[HSE06] Cu4GePbS4Se2 (Cm) (remark: doubtful: it includes the strain energy of another functional's geometry): enthalpy of mixing ΔH_mix from the Imm2 end members Cu2GeS2Se and Cu2PbS2Se = -5.111 meV atom⁻¹